Computed values

Crystal  Space group  System  Theory  Remark  Result
WO3  P21/c  Ge on W's site  DD-RSH-CAM  -  (3+/2+) thermodynamic transition level above the valence band edge 1.79 eV; (3+/2+) thermodynamic transition level below the conduction band edge 2.10 eV; (2+/1-) thermodynamic transition level above the valence band edge 2.04 eV; (2+/1-) thermodynamic transition level below the conduction band edge 1.85 eV; (1-/2-) thermodynamic transition level above the valence band edge 2.25 eV; (1-/2-) thermodynamic transition level below the conduction band edge 1.64 eV
a 2-atom Mo cluster on Si(100)-(2×1), with one NH2 and one H on each dimer, and every NH2 on the same side of the row  -  lowest form found, including any reaction with the surface  PBEsol  the same calculation in r2SCAN+rVV10 missed its lab check; may include a change of the surface itself; an atom lies within the surface; includes the cost of raising sunken adatoms to the surface; it reacts with the surface, and a lower structure may well be missing  Eb = [n E_adatom/slab − E_cluster/slab − (n − 1) E_slab]/n 0.24 eV
a bilayer of H-WSTe (Te-W-S from the bottom) on MoSe2 in AbA CaC stacking  -  sites lettered from the bottom, anions in capitals, strained to a common lattice  rev-vdW-DF2 with spin-orbit coupling  not checked against measurements  calculated bandgap 0.61 eV
amorphous SiO2 with one OH group to six Si (modelled as Si36O75H6)  -  one N2 molecule, at one cell's bottleneck, in a ring of 7 Si and 7 O atoms, centred 2.06 Å from the nearest atom of the undisturbed glass, closest contact N to H 2.26 Å, at the transition state  r²SCAN+rVV10  the glass is a bond-switching model  highest harmonic frequency of the guest (host atoms fixed) 2470 cm^-1; 2nd highest harmonic normal-mode frequency of the gas species with the glass network fixed 330 cm^-1; harmonic vibrational frequency of the guest's 3rd highest mode with the glass atoms frozen 300 cm^-1; 4th highest harmonic frequency from the guest-only partial Hessian 220 cm^-1; 5th highest harmonic frequency from the guest-only partial Hessian 200 cm^-1
bixbyite In2O3  Ia-3  Ge on In's site next to N on O's site, charge +1, spin 1/2, on the In site with 6 O at a mean 2.18 Å, about C1 symmetry  DD-PBE0 on HSE06 geometries  this charge is never the stable one  total germanium spin population -0.01 electrons; total indium spin population 0.00 electrons; total nitrogen spin population 0.83 electrons; total oxygen spin population 0.18 electrons
solid Sc(C5HMe4)2(BH4) (C5HMe4 has SMILES Cc1c(C)c(C)[cH-]c1C)  -  molecular solid, P21/c, 4 f.u. per primitive cell  rev-vdW-DF2  this method missed its lab check on differences between like compounds; this functional's sublimation energies depend on the pseudopotentials  vibrationless sublimation energy Δ_subE at 0 K 133.3 kJ mol⁻¹; heat of sublimation at 298 K (approximated as static energy − 2RT) 128.4 kJ mol⁻¹; cohesive energy of the crystal relative to unrelaxed molecules 137.4 kJ mol⁻¹; single-molecule energy change on optimisation in vacuo from the solid-state geometry -4.1 kJ mol⁻¹
third transition state in the aqueous cleavage of the Si-N bond of Si(NHSiH3)3-NH2 (a cluster model of silicon nitride) by water (helped by acetic acid)  -  3 further explicit waters, etchant at 1 mol/L, associative path; at this point: Si-N breaks  ωB97M-V/SMD//B3LYP-D4  -  Si-N WBO (bond to leaving group) 0.19; central Si atomic charge (IAO) 1.74 e; IAO-derived partial atomic charge on the N being displaced -0.81 e
aqueous oxidation of the Si-H bond of Si(OSiH3)3-H (a cluster model of silicon's native oxide) by H2O2 with F⁻  -  microsolvated by 3 additional waters, 1 M etchant with its components preassociated, oxidation via a stepwise route  ωB97M-V/SMD//B3LYP-D4  this method missed its lab check; probably too high, as this functional overestimates saddles with a long O-O bond  in vacuo electronic energy contribution to the free energy of activation at 25 °C -4.3 kJ mol⁻¹; implicit-solvent correction to the activation free energy at 25 °C 64.7 kJ mol⁻¹; ΔZPE‡ at 25 °C -5.3 kJ mol⁻¹; thermal contribution to the activation enthalpy (excluding zero-point energy) at 25 °C -2.5 kJ mol⁻¹; entropic barrier −TΔS‡ at 25 °C 61.4 kJ mol⁻¹
amorphous InGaZnO4 (cooled at 3 K/ps)  -  O atom (bonded to 2 In and 2 Zn; 2.32 Å from the defect) at an O vacancy (charge +2; the missing O was bonded to 2 In, 1 Ga and 1 Zn; nearest metals Zn at 2.0 Å, In at 2.4 Å, Ga at 2.6 Å, In at 2.8 Å and Zn at 3.2 Å)  LAK on r²SCAN geometries  such values missed their lab check; a learned potential made the glass  C_Q(¹⁷O) -3.57 MHz
C_S + V_S (same atomic plane) in a free-standing 2H-MoS2 ML  -  -  HSE06  not checked against measurements  binding energy (isolated defects minus complex) for neutral defects -0.06 eV
polar orthorhombic (Pca21) ZrO2 with Lu on 3.12% of the cation sites and Nb on 3.12% of the cation sites  -  zero stress, single Zr30LuNbO64 SQS, single domain, axis 1 ∥ long axis, axis 3 ∥ P (fluorite reference)  HSE06  not checked against measurements  elastic stiffness constant C11 337 GPa; elastic stiffness constant C22 398 GPa; elastic stiffness constant C33 391 GPa; elastic stiffness constant C23 128 GPa; elastic stiffness constant C13 95 GPa; elastic stiffness constant C12 128 GPa
CCHCCHCO(ads) → CHCCHC(ads) + CO(ads) on Rh(111)  -  -  rev-vdW-DF2  this method missed its lab check  activation barrier relative to the adsorbed reactant 0.84 eV
SiCl4 adsorbed on α-quartz SiO2(0001) with 9.7 F per nm²  -  coverage 0.70 per nm², intact  RPA@PBEsol//r²SCAN+rVV10  not checked against measurements  Ead (negative values indicate attraction to the surface) -0.19 eV
Al(N(CH3)2)F(ad) dissociation to Al(N(CH3)2)(ad) + F(ad) over RhAl(110) (Al/Rh termination)  -  -  rev-vdW-DF2  this method puts whole depositions too far uphill  reaction energy for separately adsorbed reactants and products 1.04 eV
Al⁺ formation with allyl radical loss by electron impact in the gas phase (e + Al(C3H5) → Al⁺ + C3H5 + 2e)  -  -  PBE0-D3(BJ)//ωB97X-D3(BJ)  not checked against measurements  thermochemical onset at 0 K 8.71 eV
pair of neutral P and Ru atoms in vacuum  -  energetically most favorable electronic state identified  scalar-relativistic r²SCAN  -  energy of the highest occupied orbital at an internuclear distance of 1.8 Å -4.44 eV; energy of the highest occupied orbital at an internuclear distance of 2 Å -4.44 eV
3C-silicon carbide  F-43m, no. 216  Rh atom occupying a Si lattice site, charge state +1, free-carrier scattering neglected, defect concentration 1 × 10²⁰ cm⁻³  r²SCAN + T-matrix and Boltzmann transport  this method missed its lab check on dopants that give free carriers; the defect's scattering is probably a little low; may not be converged in the phonon mesh  relative reduction in κph (300 K) 57 %; defect contribution to the thermal resistivity at 300 K 2.6 m K/kW
Si0.5Ge0.5(100) surface with OH bound to the Si atom and H to the Ge atom of each dimer, on alternating sides of the row  -  N atom (in C6H18HfN3; bonded to 2 C and Hf; one of 3 alike) of the adsorbed product of the step O-H* + Hf(NMe2)4 → O-Hf(NMe2)3* + HNMe2, surface coverage 0.82 nm⁻²  r²SCAN on r²SCAN+rVV10 geometries  one random arrangement of the alloy; the product may have lower forms  ground-state q_Bader(N) -1.32 e; Bader charge of N with the core hole (hole charge included) -1.20 e; number of electrons gained by the adsorbate on core-hole formation from Bader analysis, which overestimates the charge transfer 0.11; spread of the N 1s initial-state shifts across like atoms (highest minus lowest) 0.07 eV
aqueous conversion of [Si(C9H6NO)(OH)3] (trigonal bipyramidal, singlet, ligand bound by 1 phenolic O and 1 ring N) to [Si(C9H6NO)(OH)3] (tetrahedral, singlet, ligand bound by 1 phenolic O)  -  ligand, in any protonation state: 8-hydroxyquinolinate  PBE0-D3(BJ)/SMD//B3LYP-D4 with no outer waters  not checked against measurements  Gibbs energy change under standard-state conditions at 25 °C 0.1 kJ mol⁻¹
ferroelectric orthorhombic hafnium dioxide  -  vacancy on the O sublattice, charge -1, spin 1/2, on the O site with 4 Hf at a mean 2.18 Å, about C1 symmetry, nucleus: Hf with 7 O at 2.03 to 2.26 Å, 5.86 Å from the atom with the most spin  PBEsol on HSE06 geometries  hardly checked against measurements for such a metal; the electron may be partly the host's own; the orbital term is left out, and may be large; the isotropic part lacks core polarization  ¹⁷⁷Hf isotropic hyperfine parameter a_iso 11.8 MHz; ¹⁷⁷Hf anisotropic hyperfine parameter b (A∥ = a + 2b) 0.44 MHz
dissociative ionization of gaseous AlOI into AlO + I⁺ + 2 e⁻ by electron impact  -  -  PBE0-D3(BJ)//ωB97X-D3(BJ)  not checked against measurements  thermochemical onset at 0 K 13.30 eV
IM2 (aqueous B–N cleavage by OH⁻, B(OH)2-NHSiH3 cluster model of SiBN)  -  3 further explicit waters, etchant at 1 mol/L, associative path; at this point: adduct  B3LYP-D4/C-PCM  -  B-N bond distance (bond to the leaving group) 1.716 angstrom
substitutional Ru at the Pt site 1.0 Å below the Si-terminated PtSi(011) surface  -  axes chosen so that b < a < c  rev-vdW-DF2  this method missed its lab check on pure metals  ΔE_sub (Ru from Ru(s), Pt to Pt(s)) 0.30 eV; segregation energy ΔE_seg referenced to a like site 4.0 Å beneath the surface (negative values favour this site) 0.45 eV
orthorhombic Ir3Li  Imm2, no. 44  relaxed using the r2SCAN functional, a the shortest axis and b the longest  LAK + Boltzmann transport with a constant mean free path  the same calculation in r2SCAN missed its lab check  ordinary low-field Hall coefficient RH for B ∥ a at 295 K (negative for electrons) 1.71 ×10⁻¹⁰ m³/C; 295 K ordinary Hall coeff. (low field, B along b, − for electrons, + for holes) 0.556 ×10⁻¹⁰ m³/C; normal Hall coefficient at 295 K in a weak magnetic field parallel to c (negative for n-type conduction) 2.04 ×10⁻¹⁰ m³/C; orientation-averaged normal Hall coefficient at 295 K (low field, negative for n-type conduction) 1.44 ×10⁻¹⁰ m³/C